Calculated properties

PBE0-D3(BJ)/SMD//B3LYP-D4 gives the aqueous reaction H2O + H16OSi10 (SMILES O[SiH]1[SiH]2[SiH2][SiH]3[SiH2][SiH]([SiH2]2)[SiH2][SiH]1[SiH2]3) → H16O2Si10 (SMILES O[Si]1(O)[SiH]2[SiH2][SiH]3[SiH2][SiH]([SiH2]2)[SiH2][SiH]1[SiH2]3) + H2 (undissociated molecules at 1 mol/L in pure water, no explicit solvent) (remark: checked against only a few measurements) a Gibbs free energy of reaction at 25 °C of -66.6 kJ/mol.
LAK on r²SCAN geometries gives a Ga atom (neighbours O at 1.88, 1.95, 1.99 and 1.99 Å; H at 1.68 Å; nearest metal Ga at 2.80 Å; 1.68 Å from the defect) at an O vacancy holding one H (charge -1; as H on metal; the missing O was bonded to 1 In, 1 Ga and 2 Zn; nearest metals Ga at 1.9 Å, In at 2.2 Å, Zn at 2.2 Å, Zn at 2.7 Å and Zn at 3.6 Å) in amorphous InGaZnO4 quenched at 270 K/ps (remark: such values missed their lab check; a learned potential made the glass; it may ionize in a larger cell; metals trap two of the electrons, and in HSE06 such forms are almost never as stable as charge +1; the sign means little, as η is near 1) a ⁷¹Ga quadrupolar coupling constant C_Q of -7.8 MHz and an asymmetry ηQ of the quadrupole coupling tensor of 0.95.
rev-vdW-DF2 predicts that the reaction Ir(hfac)* → Ir(CF3C(O)CC(CF3)O)* + H* on Ir(111) (hfac: hexafluoroacetylacetonate) (remark: this method puts whole depositions too far uphill) has an energy change of the surface reaction, each species adsorbed on its own of 0.00 eV.
DFT-HSE06 predicts that the Zn(In) defect in c-In2O3 (charge 0, spin 1/2, on the In site with 6 O at a mean 2.19 Å, about C2 symmetry, nucleus: In with 6 O at 2.12 to 2.24 Å, 2.24 Å from the atom with the most spin, mean of 2 alike) (remark: a lower, rearranged state exists; the isotropic part lacks core polarization) has an isotropic hyperfine coupling constant a_iso for ¹¹⁵In of -65.5 MHz and an axial hyperfine parameter b for indium-115 (with A∥ = a + 2b) of -0.95 MHz.
ωB97M-V//ωB97X-D3(BJ) gives the gas-phase dissociation GaMe2(NH3)⁺ → GaMe2⁺ + NH3 (remark: not checked against measurements) an E_diss at 0 K of 1.54 eV.
DFT-HSE06 gives the W(Ga) defect in beta-Ga2O3 (C2/m) (charge +2, spin 1/2, on the Ga site with 6 O at a mean 2.00 Å, about Cs symmetry, nucleus: W with 6 O at 1.91 to 2.07 Å, part of the defect and with the most spin) (remark: transition-metal guests' couplings missed their lab check; much of the isotropic part may be the PAW potential's error; the PAW potential made test molecules' isotropic parts too large; the orbital term is left out, and may be large; the isotropic part lacks core polarization; in a test radical the isotropic part was over 25% off the all-electron value) an A_iso(¹⁸³W) of -131 MHz.
r²SCAN+rVV10 predicts that pseudomorphic Cu on fcc Co(111) (3 monolayers) has a vacuum level relative to the Fermi level of 5.00 eV, a min. distance, first deposited layer to substrate cobalt atoms of 2.53 Å, an average Bader charge of the first-layer atoms of -0.02 e, a surface-layer spin moment per atom, magnitude, from Hirshfeld analysis of 0.01 μB and a d-band center of the top layer relative to the Fermi level of -2.68 eV.
rev-vdW-DF2 predicts that the reaction Ni(CO)* → Ni* + CO* on Si-terminated NiSi2(111) (remark: this method puts whole depositions too far uphill) has an energy change of the surface reaction, each species adsorbed on its own of 1.27 eV.
r²SCAN+rVV10 with HSE06 band edges + a hydrogenic model with r²SCAN's band mass gives the C(P) defect in In4AsP3 (P-43m) (an ordered alloy) (remark: this method missed its lab check) a (0/-) acceptor level above the valence band of 0.04 eV and a (0/-) acceptor level below the conduction band of 1.11 eV.
scalar-relativistic LDA gives a pair of neutral B and S atoms in vacuum (lowest electronic state found, relative to the separate atoms) (remark: not checked against measurements) an interaction energy ΔE_int at 0.07 Å of 10358.1 eV, an interaction energy ΔE_int at 0.1 Å of 6149.2 eV, an interaction energy ΔE_int at 0.125 Å of 4326.2 eV, an interaction energy ΔE_int at 0.15 Å of 3204.2 eV, an interaction energy ΔE_int at 0.2 Å of 1952.1 eV and an interaction energy ΔE_int at 0.25 Å of 1285.7 eV.
one-shot HSE06 on r²SCAN+rVV10 orbitals and geometries gives an isolated slab with 8 metal-atom layers built from bulk ferroelectric Pca21 ZrO2 in the (101) orientation (polar axis c, with 2 × (O replaced by 2 F) on each face per 37 Å² cell) (remark: not checked against measurements) a parent bulk phase energy with the monoclinic (P21/c) bulk set to zero of 62.4 meV per cation.
scalar-relativistic r²SCAN predicts that a pair of neutral Ba and Tl atoms in vacuum (lowest electronic state found, the interaction energy over the bare nuclei's repulsion) (remark: not checked against measurements; lacks spin-orbit coupling, which matters here) has a screening function φ(2 Å) of 0.000267, a screening function φ(2.2 Å) of 0.000135, a screening function φ(2.4 Å) of 4.99e-05, a screening function φ(2.6 Å) of -2.96e-06 and a screening function φ(2.8 Å) of -3.38e-05.